Computed values

Compound & Case & Functional & Remark & Result \\
\hline
W(110) (clean surface) & reaction Hf(NMe2)4 → C8H23HfN4* + H* (by C-H scission; Hf(NMe2)4 = tetrakis(dimethylamido)hafnium) at a full inhibitor layer of HCOOH (bound by HCOOH → CHO2* + ½ H2; 7.4 per nm²), less one molecule per cell,, 1.48 nm² periodic slab, gas held at 10 Pa & transition-state theory on rev-vdW-DF2//r²SCAN+rVV10 & not checked against measurements; with estimated vibrations & Arrhenius activation energy referenced to the adsorbed state at 250 °C 0.88 eV; log k (base 10, k in s⁻¹) for the surface reaction from the adsorbed state at 250 °C 0.0; log10 of the backward rate constant (s⁻¹) at 250 °C 10.4; log10 of the reaction probability per surface collision at 250 °C -13.1 \\
O-bound Ru(CO)$_3$(TMM·H) complex from the reaction of Ru(TMM)(CO)$_3$ (TMM = trimethylenemethane) with surface O-H on amorphous SiO$_2$ having 4.1 OH per nm² & reaction Ru(CO)3(tmm·H)* + H2 → RuH(CO)3* + tmm·H2, 1.45 nm² periodic slab, gas held at 10 Pa & transition-state theory on r²SCAN+rVV10 & not checked against measurements; one patch of a glass that a learned potential made; the slab has a lower form & Arrhenius activation energy referenced to the adsorbed state at 250 °C 1.16 eV; lg(A/s⁻¹) for the forward reaction of the adsorbed reactant, T = 250 °C 11.9; log k (base 10, k in s⁻¹) for the surface reaction from the adsorbed state at 250 °C 0.8; log10 of the backward rate constant (s⁻¹) at 250 °C 5.6; Arrhenius activation energy of the gaseous product's desorption step, 250 °C 0.43 eV; log10 A (s⁻¹) for desorption of the gaseous product at 250 °C 16.0 \\
a-Al$_2$O$_3$ (7.2 OH/nm²) & reaction O-H* + InMe3 → O-InMe2* + CH4 (InMe3 = trimethylindium), 1.11 nm² periodic slab, gas held at 10 Pa & transition-state theory on r²SCAN+rVV10 & this method missed its lab check on sticking probabilities; includes a surface proton's move; one patch of a glass that a learned potential made; the slab has a lower form; with estimated vibrations & Arrhenius activation energy referenced to the adsorbed state at 250 °C 0.27 eV; lg(A/s⁻¹) for the forward reaction of the adsorbed reactant, T = 250 °C 13.0; log k (base 10, k in s⁻¹) for the surface reaction from the adsorbed state at 250 °C 10.4 \\
amorphous Si3N4 with 4.3 NH2 and 4.3 NH per nm² & reaction N-H* + hexyne → N-(hexyne·H)* (hexyne = 3-hexyne), 1.16 nm² cell, gas at 10 Pa & transition-state theory on rev-vdW-DF2//r²SCAN+rVV10 & this method missed its lab check on sticking probabilities; its edge-sharing tetrahedra may be unusually reactive; one patch of a glass that a learned potential made; the slab has a lower form & Arrhenius activation energy referenced to the adsorbed state at 250 °C 1.77 eV; log k (base 10, k in s⁻¹) for the surface reaction from the adsorbed state at 250 °C -6.0; log10 of the backward rate constant (s⁻¹) at 250 °C -11.1; log10 of the reaction probability per surface collision at 250 °C -17.2 \\
a-HfO$_2$ (6.7 OH/nm²) & reaction [C4H10O3P]H* + HfI4 → [C4H10O3P]HfI3* + HI at a full inhibitor layer of butylphosphonic acid (bound by BuPO3H2 + OH* → PC4H10O3* + H2O; 3.3 per nm²), 1.19 nm² periodic slab, gas held at 10 Pa & transition-state theory on optB88-vdW//r²SCAN+rVV10 & not checked against measurements; from a constrained structure, not a true saddle; one patch of a glass that a learned potential made; the top may be a constrained point on the way into the layer; with estimated vibrations & Arrhenius activation energy referenced to the adsorbed state at 250 °C 0.36 eV; log k (base 10, k in s⁻¹) for the surface reaction from the adsorbed state at 250 °C 8.6; log10 of the backward rate constant (s⁻¹) at 250 °C 7.6; log10 of the reaction probability per surface collision at 250 °C -2.5 \\
pristine (100) surface of TiN & reaction PhCOOH → C7H5O2* + H* (by O-H scission, with the H going to the surface's N; PhCOOH = benzoic acid), 1.16 nm² periodic slab, gas held at 10 Pa & transition-state theory on optB88-vdW//r²SCAN+rVV10 & r2SCAN+rVV10 missed its lab check on sticking probabilities; a structure isn't fully relaxed; the path was followed in a higher electronic state & Arrhenius activation energy referenced to the adsorbed state at 250 °C 0.14 eV; log k (base 10, k in s⁻¹) for the surface reaction from the adsorbed state at 250 °C 11.5; log10 of the backward rate constant (s⁻¹) at 250 °C 7.9; base-10 logarithm of the per-site forward rate in s⁻¹ at 250 °C, assuming no reverse reaction 4.3 \\
bare Cu(111) & reaction HfCpCl3 → Hf(C5H5)Cl2* + Cl* (HfCpCl3 = trichloro(cyclopentadienyl)hafnium) at a full inhibitor layer of acetylacetone (enol) (bound by Hacac → C5H7O2* + ½ H2; 2.7 per nm²), less one molecule per cell,, 1.48 nm² cell, gas at 10 Pa & transition-state theory on rev-vdW-DF2//r²SCAN+rVV10 & not checked against measurements; the inhibitors move aside, over an unknown barrier; with estimated vibrations & Arrhenius activation energy referenced to the adsorbed state at 250 °C 0.14 eV; log k (base 10, k in s⁻¹) for the surface reaction from the adsorbed state at 250 °C 11.8; log10 of the backward rate constant (s⁻¹) at 250 °C 11.1; base-10 logarithm of the per-site forward rate in s⁻¹ at 250 °C, assuming no reverse reaction 3.5 \\
Si(100)-(2×1), with one H on each dimer atom, carrying the product of MoO2Br2 → MoOBr2(H)* + O* (with what it took from the surface in brackets) & reaction MoHOBr2* + H2 → MoH2OBr* + HBr, 1.18 nm² cell, gas at 10 Pa & transition-state theory on rev-vdW-DF2//r²SCAN+rVV10 & not checked against measurements & Arrhenius activation energy referenced to the adsorbed state at 250 °C 0.86 eV; log k (base 10, k in s⁻¹) for the surface reaction from the adsorbed state at 250 °C 1.3; log10 of the backward rate constant (s⁻¹) at 250 °C 9.1; log10 of the reaction probability per surface collision at 250 °C -11.1 \\
bare Co(0001) & reaction Hf(NMe2)4 → Hf(NMe2)3* + NMe2* (Hf(NMe2)4 = tetrakis(dimethylamido)hafnium) at a full inhibitor layer of aniline (bound by aniline → C6H6N* + ½ H2; 2.0 per nm²), less one molecule per cell,, 1.47 nm² cell, gas at 10 Pa & transition-state theory on r²SCAN+rVV10 & not checked against measurements; from a constrained structure, not a true saddle; the top may be a constrained point on the way into the layer; with estimated vibrations & Arrhenius activation energy referenced to the adsorbed state at 250 °C 0.08 eV; lg(A/s⁻¹) for the forward reaction of the adsorbed reactant, T = 250 °C 12.1; log k (base 10, k in s⁻¹) for the surface reaction from the adsorbed state at 250 °C 11.3; log10 of the backward rate constant (s⁻¹) at 250 °C 7.4; base-10 logarithm of the per-site forward rate in s⁻¹ at 250 °C, assuming no reverse reaction 4.1 \\
Ru(0001) (clean surface) & reaction Hf(NMe2)4 → C8H23HfN4* + H* (by C-H scission; Hf(NMe2)4 = tetrakis(dimethylamido)hafnium) at a full inhibitor layer of ethanol (bound by EtOH → C2H5O* + ½ H2; 5.7 per nm²), 1.57 nm² periodic slab, gas held at 10 Pa & transition-state theory on r²SCAN+rVV10 & not checked against measurements; the inhibitors move aside, over an unknown barrier; with estimated vibrations & Arrhenius activation energy referenced to the adsorbed state at 250 °C 1.37 eV; lg(A/s⁻¹) for the forward reaction of the adsorbed reactant, T = 250 °C 8.6; log k (base 10, k in s⁻¹) for the surface reaction from the adsorbed state at 250 °C -4.5; log10 of the backward rate constant (s⁻¹) at 250 °C 6.5; log10 of the reaction probability per surface collision at 250 °C -18.2 \\
bare C54-phase TiSi$_2$(001) & reaction [C4H9S]* + Hf(NMe2)4 → NMe2* + [C4H9S]Hf(NMe2)3 (Hf(NMe2)4 = tetrakis(dimethylamido)hafnium) at a full inhibitor layer of butanethiol (bound by BuSH → C4H9S* + H*; 5.1 per nm²), less one molecule per cell,, 1.57 nm² periodic slab, gas held at 10 Pa & transition-state theory on rev-vdW-DF2//r²SCAN+rVV10 & not checked against measurements; from a constrained structure, not a true saddle; the slab has a lower form; the true top may be higher; with estimated vibrations & Arrhenius activation energy referenced to the adsorbed state at 250 °C 2.47 eV; log k (base 10, k in s⁻¹) for the surface reaction from the adsorbed state at 250 °C -15.7; log10 of the reaction probability per surface collision at 250 °C -29.3 \\
amorphous Ta2O5 with 4.7 OH per nm² & reaction O-H* + HfCl4 → O-HfCl3* + HCl at a full inhibitor layer of ethanol (bound by EtOH + OH* → C2H5O* + H2O; 4.7 per nm²), less one molecule per cell,, 1.27 nm² cell, gas at 10 Pa & transition-state theory on rev-vdW-DF2//r²SCAN+rVV10 & not checked against measurements; one patch of a glass that a learned potential made; the slab has a lower form; with estimated vibrations & Arrhenius activation energy referenced to the adsorbed state at 250 °C 0.25 eV; log k (base 10, k in s⁻¹) for the surface reaction from the adsorbed state at 250 °C 10.7; log10 of the backward rate constant (s⁻¹) at 250 °C 8.4; log10 of the reaction probability per surface collision at 250 °C 0.0 \\
Mo(110) (clean surface) & reaction [C5H4N]* + HfCl4 → Cl* + [C5H4N]HfCl3* at a full inhibitor layer of pyridine (bound by pyridine → C5H4N* + ½ H2; 4.6 per nm²), 1.54 nm² periodic slab, gas held at 10 Pa & transition-state theory on optB88-vdW//r²SCAN+rVV10 & not checked against measurements; with estimated vibrations & Arrhenius activation energy referenced to the adsorbed state at 250 °C 1.13 eV; log k (base 10, k in s⁻¹) for the surface reaction from the adsorbed state at 250 °C 2.2; log10 of the backward rate constant (s⁻¹) at 250 °C 5.6; base-10 logarithm of the per-site forward rate in s⁻¹ at 250 °C, assuming no reverse reaction -7.2 \\
a-TiO$_2$ (4.1 OH/nm²) & reaction O-H* + Hf(NMe2)4 → O-Hf(NMe2)3* + HNMe2 (Hf(NMe2)4 = tetrakis(dimethylamido)hafnium) at a full inhibitor layer of aniline (bound by aniline + OH* → C6H6N* + H2O; 2.7 per nm²), 1.46 nm² periodic slab, gas held at 10 Pa & transition-state theory on rev-vdW-DF2//r²SCAN+rVV10 & not checked against measurements; one patch of a glass that a learned potential made; with estimated vibrations & Arrhenius activation energy referenced to the adsorbed state at 250 °C 1.02 eV; log k (base 10, k in s⁻¹) for the surface reaction from the adsorbed state at 250 °C 3.3; log10 of the reaction probability per surface collision at 250 °C -2.8 \\